DFT results

Calculations on the aqueous cleavage of the Si-N bond of Si(NHSiH3)2(OH)-NHSiH3 (a cluster model of silicon nitride) by HF with H3PO4 (3 further explicit waters, etchant at 1 mol/L, its parts already together, associative path) with LC-ωPBE-D3(BJ)/SMD//B3LYP-D4 (remark: this method missed its lab check; another path, with a much lower barrier, may be taken instead; ωB97M-V's Si-N barriers are far below those from measured etch rates) yield an activation free energy at 25 °C (largest rise from the reactants or any earlier minimum, on or off the pathway) of 88.1 kJ mol⁻¹ and a decadic logarithm of the Eyring–Polanyi rate per bond in s⁻¹ at 25 °C with the pre-formed etchant complex at 1 mol dm⁻³ of -2.6.
Calculations on CuO(dmap) adsorbed on Cu(111) (dmap: 1-dimethylamino-2-propoxide) with rev-vdW-DF2 yield a Cu-O bond length of the adsorbed species of 1.82 angstrom.
Calculations on an O atom (bonded to 2 In and 1 Ga; 3.46 Å from the defect) at an O vacancy (charge 0; the missing O was bonded to 3 In; nearest metals In at 1.9 Å, In at 1.9 Å, In at 2.0 Å, Ga at 3.5 Å and In at 3.8 Å) in a-In–Ga–Zn–O with cation ratio In:Ga:Zn = 3:1:1 with HSE06 on r2SCAN geometries (remark: such values missed their lab check; a learned potential made the glass) yield a nuclear quadrupole coupling constant C_Q of ¹⁷O of 4.18 MHz.
With DD-r2SCAN, we obtain for copper on the titanium site (CuTi) in anatase titanium dioxide in I4₁/amd (in its lowest form at each charge) (remark: not checked against measurements) an Ω_rel for q = -2 with E_F at the valence-band maximum of 2.8 Å³ and a relaxation volume at charge -2, Fermi level at the bottom of the conduction band of 3.3 Å³.
With rev-vdW-DF2, we obtain for atomic H adsorbed on Si-terminated tetragonal MoSi2(112) precovered with 19.4 Mo per nm² (1.24 nm² cell) (remark: an adsorbed state may be short-lived) a net atoms-in-molecules (AIM) charge of the adsorbate of -0.48 e, a work function shift upon adsorption of 0.00 eV and an upper end of the adsorbate's harmonic vibrational spectrum of 1066 cm-1.
With rev-vdW-DF2//r2SCAN+rVV10, we obtain for MoOCl4 adsorbed on a full inhibitor layer of bis(dimethylamino)dimethylsilane (bound by SiMe2(NMe2)2 + H* → SiC4H12N* + C2H7N; 2.1 per nm²), less one molecule per cell, on amorphous SiO₂ surface with an OH density of 4.1 nm⁻² (1.45 nm² cell) (remark: not checked against measurements; one patch of a glass that a learned potential made; the adsorbed precursor is ionized, so this holds only at about one per cell; the reference layer relaxed to a lower form; the slab has a lower form) an adsorption energy for molecular (undissociated) adsorption, negative if favorable of -0.64 eV.
Calculations on a Zn atom (bonded to 4 O at 1.88 to 2.05 Å) in amorphous In-Ga-Zn oxide (In:Ga:Zn = 1:3:2) (defect-free, quenched sample 4) with r2SCAN (remark: such values missed their lab check; a learned potential made the glass) yield a QCC C_Q for Zn-67 of -20.9 MHz and an asymmetry parameter of the nuclear quadrupole interaction of 0.85.
Calculations on the gas-phase dissociative electron attachment e⁻ + c-C5F10 → C5F9⁻ (SMILES F[C]1C(F)(F)C(F)(F)C(F)(F)C1(F)F) + F (parent molecule: decafluorocyclopentane) with PBE0-D3(BJ)//ωB97X-D3(BJ) (remark: not checked against measurements) yield a thermodynamic threshold energy at 0 K of 1.56 eV.
With r2SCAN with semicore states, we obtain for an O atom (bonded to 1 In, 1 Ga and 1 Zn at 1.85 to 2.08 Å) in low-density a-InGaZnO₄ model with ρ = 4.75 g·cm⁻³ (defect-free, quenched sample 4) (remark: such values missed their lab check; a learned potential made the glass) a nuclear quadrupole coupling constant C_Q of ¹⁷O of 5.28 MHz.
Calculations on an O atom (bonded to 3 Ga; 3.38 Å from the defect) at interstitial H (charge +1; as a hydroxyl; nearest metals In at 2.5 Å, Ga at 2.5 Å, In at 2.6 Å, Ga at 3.0 Å and Ga at 3.0 Å) in a-In–Ga–Zn–O with cation ratio In:Ga:Zn = 1:2:1 with LAK on r2SCAN geometries (remark: such values missed their lab check; a learned potential made the glass; includes a lasting rearrangement of the glass) yield a nuclear quadrupole coupling constant C_Q of ¹⁷O of 4.98 MHz.
Calculations on the reaction C5H13O2Si* + H2 → C5H14O2Si + H* at a full inhibitor layer of trimethoxy(propyl)silane (bound by Si(nPr)(OMe)3 + H* → SiC5H13O2* + CH4O; 1.6 per nm²) on amorphous Ta2O5 with 4.7 OH per nm² (1.27 nm² cell, gas at 10 Pa) with transition-state theory on ωB97M-V//r2SCAN+rVV10 (remark: r2SCAN+rVV10 missed its lab check on layers' densities and losses; one patch of a glass that a learned potential made; the slab has a lower form) yield an activation energy for reaction out of the adsorbed state from the Arrhenius equation at 250 °C of 2.51 eV, a common logarithm of the forward reaction rate coefficient (per second, from the adsorbed state) at 250 °C of -12.9, a log10 of the backward rate constant (s⁻¹) at 250 °C of 1.8, an E_a for desorption of the gaseous product (Arrhenius, 250 °C) of 1.15 eV, a log10 k in s⁻¹ for the product desorption step at 250 °C of 8.1 and a log10 of the fraction of impinging molecules that react at 250 °C of -26.6.
With r2SCAN+rVV10, we obtain for F(ads) on bare Rh(111), atomic adsorption (coverage 1.01 per nm²) a net QTAIM charge of the adsorbate of -0.64 e, a Δφ upon adsorption of 0.16 eV and an adsorbate magnetic moment, Hirshfeld spin analysis, magnitude of 0.00 μB.
Calculations on a two-atom system of uncharged Be and F in free space (lowest electronic state found, head-on collision, by centre-of-mass energy) with scalar-relativistic MP2 (remark: not checked against measurements) yield a minimum interatomic separation R_min in a collision at 1000 eV of 0.1894 angstrom and a minimum interatomic separation R_min in a collision at 3000 eV of 0.0984 angstrom.
Calculations on an O atom (bonded to 3 In; to 4 In without the defect; 2.95 Å from the defect) at interstitial H (charge -1; as H on metal; nearest metals In at 1.9 Å, In at 2.0 Å, In at 2.8 Å, In at 2.8 Å and In at 3.1 Å) in amorphous In2O3 with r2SCAN (remark: not checked against measurements; a learned potential made the glass; usually not the lowest form at this charge; includes a lasting rearrangement of the glass; without the cell's charged background, about 0.2 eV higher per unit of positive charge; with the core hole its sign may differ) yield an initial-state O 1s core-level binding energy shift relative to the O average in the defect-free film of -0.42 eV and an initial-state O 1s core-level binding energy shift relative to the same atom in the defect-free structure of -0.40 eV.
With r2SCAN + T-matrix and Boltzmann transport, we obtain for Zr on Al's site in wurtzite AlN in P63mc (neutral, 1 unpaired electron, 1e20 defects/cm³) (remark: this method missed its lab check; leaves out scattering by the defect's spin or reorientation; the change in the bonds probably reaches beyond the atoms calculated; the force constants are rough) a mode-averaged phonon-defect scattering rate at 2 THz with only the interatomic force constants (IFCs) perturbed of 32 ns⁻¹, a mode-averaged phonon-defect scattering rate at 3 THz with only the interatomic force constants (IFCs) perturbed of 120 ns⁻¹, a mode-averaged phonon-defect scattering rate at 4 THz with only the interatomic force constants (IFCs) perturbed of 54 ns⁻¹, a mode-averaged phonon-defect scattering rate at 6 THz with only the interatomic force constants (IFCs) perturbed of 190 ns⁻¹, a mode-averaged phonon-defect scattering rate at 8 THz with only the interatomic force constants (IFCs) perturbed of 110 ns⁻¹ and a mode-averaged phonon-defect scattering rate at 12 THz with only the interatomic force constants (IFCs) perturbed of 98 ns⁻¹.
Calculations on the bcc Mo(110) / FeB-type HfSi(010) junction (listed from the bottom up, matched at 10:2 surface cells, strained by up to 2.8%, each crystal's close-packed rows turned from the last one's by 4°) with PBEsol with spin–orbit coupling + Landauer transport (remark: the same calculation in r2SCAN missed its lab check on sharp joins of pure metals; an idealized interface; may not be converged; a lower structure may exist) yield a Sharvin-corrected specific resistance of 7.62 fΩ m², an electron reflection coefficient R (mean), bottom Mo side incidence of 91.8 %, a mean interface reflection probability for electrons from the upper HfSi of 54.6 % and a Landauer conductance divided by cross-sectional area of 0.09610 ×10¹⁵ S/m².
Calculations on the reaction O-H* + Ru(cymene)(chd) → O-Ru(cymene)(chd·H)* (Ru(cymene)(chd) = (1,3-cyclohexadiene)(p-cymene)ruthenium) on β-Si₃N₄(0001) with mixed OH/NH termination (6.0 and 6.0 groups per nm², respectively) (1.50 nm² cell) with rev-vdW-DF2//r2SCAN+rVV10 (remark: r2SCAN+rVV10 missed its lab check on barriers; a lower path may exist; the slab has a lower form) yield an activation energy from the adsorbed state of 1.42 eV and a TS energy relative to separated reactants of 0.71 eV.
With r2SCAN, we obtain for NiAl (nickel monoaluminide) in Pm3̄m (under a constant hydrostatic tension of 2 GPa, in tension along [111], other stresses relaxed, stress and strain counted from the hydrostatic state) (remark: past the first instability in r2SCAN) a ΔH at tensile strain ε = 12.5% of 119.2 meV/atom, a ΔH at tensile strain ε = 15% of 158.4 meV/atom, a ΔH at tensile strain ε = 17.5% of 198.9 meV/atom, a ΔH at tensile strain ε = 20% of 240.0 meV/atom, a ΔH at tensile strain ε = 22.5% of 281.2 meV/atom and a ΔH at tensile strain ε = 25% of 322.4 meV/atom.
With r2SCAN+rVV10, we obtain for Sr/Si co-substituted wurtzite AlN with cation-site fractions of 8.33% Sr and 8.33% Si (stress-free, one quasi-random Al40Sr4Si4N48 cell, single domain) an electronic (clamped-ion) part of the piezoelectric coefficient e33 of -0.46 C/m2, an internal-relaxation part of the piezoelectric stress coefficient e33 of 1.71 C/m2 and an elastic constant C33 without internal-strain relaxation of 444 GPa.
With rev-vdW-DF2, we obtain for the reaction BBB* → B2* + B* on Mo(110) (remark: a much lower path may exist) a breaking B–B bond length in the transition state of 2.34 angstrom, a modulus of the imaginary harmonic frequency of the transition structure on a rigid slab of 127 cm-1, a transition-state net Bader charge of the adsorbate of -1.55 e and a zero-point energy contribution to the forward activation barrier of -0.06 eV.
Calculations on the decomposition of adsorbed SiI₃N(C(CH₃)(NCH(CH₃)₂))(CH(CH₃)₂) to adsorbed N,N'-diisopropylacetamidinate and adsorbed SiI₃ on the silicon-terminated (111) surface of NiSi₂ (iPr-amd: N,N'-diisopropylacetamidinate) with RPBE//rev-vdW-DF2 (remark: a lower, chelated state may have been missed; the reactant is unbound in this method, so this means little) yield an activation energy from the adsorbed reactant of 1.74 eV.
With transition-state theory on HSE06-D3(BJ)//r2SCAN+rVV10, we obtain for the reaction SiH4(g) → SiH3* + H* (dissociative adsorption) at the two atoms of one dimer (bare Si and bare Si) on clean Si(001)-2×1, with one P atom in the nearest like top site that isn't bonded to the site (2.36 nm² cell) (remark: r2SCAN+rVV10 missed its lab check on barriers) a log₁₀ of the first-order rate constant for reaction from the adsorbed state, in s⁻¹, at 800 °C of 10.9 and a log₁₀ of the first-order rate constant for reaction from the adsorbed state, in s⁻¹, at 1000 °C of 11.1.
With r2SCAN + T-matrix and Boltzmann transport, we obtain for zinc on the aluminum site (ZnAl) in zinc-blende aluminum phosphide (charge -1, no free-carrier scattering) (remark: this method missed its lab check on dopants that give free carriers; the defect's scattering is probably a little low) a lattice contribution to the thermal conductivity at 300 K with 1 × 10¹⁷ defects per cm³ of 106 W m-1 K-1, a lattice thermal conductivity at 300 K for a defect concentration of 1 × 10¹⁸ cm⁻³ of 104 W m-1 K-1, a κ_lat(300 K) at a defect concentration of 1×10¹⁹ cm⁻³ of 92.7 W m-1 K-1, a lattice contribution to the thermal conductivity at 300 K with 1 × 10²⁰ defects per cm³ of 56.1 W m-1 K-1 and a lattice thermal conductivity at 300 K for a defect concentration of 1 × 10²¹ cm⁻³ of 22.5 W m-1 K-1.
Calculations on the gas-phase dissociative electron attachment e⁻ + YI2 → YI + I⁻ with ωB97M-V//ωB97X-D3(BJ) (remark: not checked against measurements) yield a thermodynamic threshold energy at 0 K of 0.51 eV.